PET-OMat-S (machine-learned potential) gives a monoclinic Ag₂CdSiS₃Te(0 1 0) slab (space group Cm) (11.8 Å thick film) an E_surf of 0.25 J/m^2.

DFT (PBEsol) predicts that a F_O center in hexagonal scandium monoxide (ScO) (space group P6₃/mmc) (1 in every 18 substituted) has a D(E) averaged from about 0.4 eV below to about 0.4 eV above EF of 0.344 states/eV per atom.